Computed values

the reaction SiH3Cl* → SiH2Cl* + H* on Si-terminated IrSi(011) (axes b < a < c) precovered with 10.2 F per nm², 1.57 nm² cell; harmonic transition-state theory on rev-vdW-DF2 (remark: this method missed its lab check on clean surfaces' barriers; the layer has a lower arrangement that the search missed; the saddle has no imaginary mode on a rigid slab; the surface itself rearranges; counts from the reactant's rearranged layer; the top may be too high, as its layer is in a higher form than the reactant's; the search may have missed a lower arrangement of the layer; may include a further rebuilding of the surface; any barrier to entering the layer is left out; DFT didn't follow the whole path; may be too fast, as any rise to the separated fragments isn't counted); log10 of the reactive sticking coefficient at 300 °C, neglecting site blocking by the layer -2.0
reaction NiCp(NO)* → Ni(NO)* + (Cp)* on Al/Ni-terminated NiAl(110) precovered with 10.7 H per nm², in-plane cell area 0.94 nm²; harmonic transition-state theory on r²SCAN+rVV10//rev-vdW-DF2 (remark: the same calculation in rev-vdW-DF2 missed its lab check on clean surfaces' barriers; the barrier may be too high, as the path starts above the reactants' lowest state; the saddle has no imaginary mode on a rigid slab; the layer rearranges into a higher form than its reference, and a lower one may exist; may be too fast, as any rise to the separated fragments isn't counted); log10 of the reactive sticking coefficient at 300 °C, neglecting site blocking by the layer -17.9
decomposition of surface-bound HCOOH to surface-bound HCOO and H on Mo(110) with 4.5 coadsorbed N(CH$_3$)$_2$ per nm², in-plane cell area 1.12 nm²; harmonic transition-state theory on r²SCAN+rVV10//rev-vdW-DF2 (remark: the same calculation in rev-vdW-DF2 missed its lab check on clean surfaces' barriers; the barrier may be too high, as the path starts above the reactants' lowest state; the layer rearranges into a higher form than its reference, and a lower one may exist; any barrier to entering the layer is left out); log10 of the reactive sticking coefficient at 300 °C, neglecting site blocking by the layer 0.0
reaction Rh(Me-amd)(CO)2* → Rh(CH3NC(CH3)NCH2)(CO)2* + H* on Rh(111) precovered with 10.2 H per nm², 1.57 nm² cell, Me-amd: N,N'-dimethylacetamidinate; harmonic transition-state theory on rev-vdW-DF2 (remark: this method missed its lab check on clean surfaces' barriers; may be too fast, as any rise to the separated fragments isn't counted); log10 of the reactive sticking coefficient at 300 °C, neglecting site blocking by the layer 0.0